DFT results

formula & symmetry & case & functional & remark & result \\
\hline
L12 MnPt3 & Pm-3m & Mg substituting for Mn, 1 in 8 & PBEsol+DMFT & - & largest persistent d-electron local moment in the paramagnet 3.895 μ_B; largest instantaneous d-shell magnetic moment 4.009 μ_B \\
S2Se2SnV & Cm & - & PBEsol+DMFT & - & largest persistent d-electron local moment in the paramagnet 0.949 μ_B; largest instantaneous d-shell magnetic moment 1.966 μ_B \\
Ti6In2O & P-3m1 & - & PBEsol+DMFT & - & largest persistent d-electron local moment in the paramagnet 0.289 μ_B; largest instantaneous d-shell magnetic moment 1.670 μ_B; mass enhancement m*/m 1.377 \\
CoMnNi2Pt2 & P2/m & - & PBEsol+DMFT & - & largest persistent d-electron local moment in the paramagnet 3.739 μ_B; largest instantaneous d-shell magnetic moment 3.866 μ_B \\
manganese aluminium boride MAB phase & - & - & PBEsol+DMFT & - & largest persistent d-electron local moment in the paramagnet 0.442 μ_B; largest instantaneous d-shell magnetic moment 1.866 μ_B; mass enhancement m*/m 1.614 \\
Ge2MoSi2Ti & F222 & - & PBEsol+DMFT & - & largest persistent d-electron local moment in the paramagnet 0.125 μ_B; largest instantaneous d-shell magnetic moment 1.724 μ_B; mass enhancement m*/m 1.099 \\
O9RuSr3Ti2 & P-3m1 & Rb incorporated on the Sr sublattice (Rb_{Sr}) (site 2 of 2), 1 of 6 replaced & PBEsol+DMFT & - & largest persistent d-electron local moment in the paramagnet 2.360 μ_B; largest instantaneous d-shell magnetic moment 2.673 μ_B \\
magnesium manganese(III) oxide & Fddd & Ti incorporated on the Mn sublattice (Ti_{Mn}), 1 of 8 replaced & PBEsol+DMFT & - & largest persistent d-electron local moment in the paramagnet 4.790 μ_B; largest instantaneous d-shell magnetic moment 4.811 μ_B \\
Cr3Fe3GeAs2 & P-62m & (10-10) surface, 10.2 Å film & PBEsol+DMFT & - & largest persistent d-electron local moment in the paramagnet 3.733 μ_B; largest instantaneous d-shell magnetic moment 3.926 μ_B \\
BaMnRhP2 & I-4m2 & neutral Ba vacancy, 25-atom cell & PBEsol+DMFT & - & largest persistent d-electron local moment in the paramagnet 0.833 μ_B; largest instantaneous d-shell magnetic moment 2.137 μ_B \\
Al7Co2GeMn6 & Amm2 & dopants close together & PBEsol+DMFT & - & largest persistent d-electron local moment in the paramagnet 2.646 μ_B; largest instantaneous d-shell magnetic moment 3.030 μ_B \\
Mn3Si2 & R-3m & - & PBEsol+DMFT & - & largest persistent d-electron local moment in the paramagnet 1.745 μ_B; largest instantaneous d-shell magnetic moment 2.541 μ_B \\
Fe5Ni2Pt3 & P4/mmm & Pd incorporated on the Ni sublattice (Pd_{Ni}), 25% Pd doping & PBEsol+DMFT & - & largest persistent d-electron local moment in the paramagnet 2.538 μ_B; largest instantaneous d-shell magnetic moment 2.777 μ_B \\
Ru2SiV & P4/mmm & Cr incorporated on the vanadium sublattice (Cr_{V}), 1 of 8 replaced & PBEsol+DMFT & - & largest persistent d-electron local moment in the paramagnet 3.228 μ_B; largest instantaneous d-shell magnetic moment 3.517 μ_B \\
ZnMnSiO5 & P-1 & neutral Mn-on-Zn antisite, 32-atom cell & PBEsol+DMFT & not the ground state & largest persistent d-electron local moment in the paramagnet 4.803 μ_B; largest instantaneous d-shell magnetic moment 4.822 μ_B \\
Co2PtNi6 & C2/m & - & PBEsol+DMFT & - & largest persistent d-electron local moment in the paramagnet 1.277 μ_B; largest instantaneous d-shell magnetic moment 1.758 μ_B; mass enhancement m*/m 2.582 \\